Computed values

| Crystal | Space group | Case | Theory | Remark | Mean atomic volume [A^3/atom] |
|---|---|---|---|---|---|
| ordered Sn0.1875Ge0.75Si0.0625 | R3m, rhombohedral | ε_biax = -1.6% in the (0001) plane | r²SCAN | - | 24.3 |
| Ag2CuSn2 | I4mm | - | r²SCAN | - | 19.9 |
| ordered In0.75Ga0.25Se | R3m, rhombohedral | ε_biax = +2% in the (0001) plane | r²SCAN+D3(BJ) | - | 29.0 |
| U2Cu4Bi5 | I4/mmm, tetragonal | - | r²SCAN | not the ground state | 23.5 |
| carbon disulfide | P4_2/mnm, tetragonal | external pressure of 2 GPa | LDA | - | 19.8 |
| In2Ga4PSb5 | Cm | - | PET-OMat-S (machine-learned potential) | - | 30.4 |
| Na2PbI4 | Imma, orthorhombic | - | PBEsol | - | 37.2 |
| YGe2TaO8 | I-4m2, tetragonal | +4.5% [001] uniaxial strain | PBEsol | - | 12.1 |
| CsGeO6Cl | P312 | +0.8% uniaxial strain along [11-20] | PBEsol | - | 14.7 |
| Mg4RhPd2Ag | R-3m, rhombohedral | ε_biax = +1.5% in the (11-20) plane | PBEsol | - | 16.0 |
| Pb8Si7C | R3m | - | r²SCAN | - | 28.4 |
| Cd3SSe2 | P3m1 | - | PBEsol | - | 27.1 |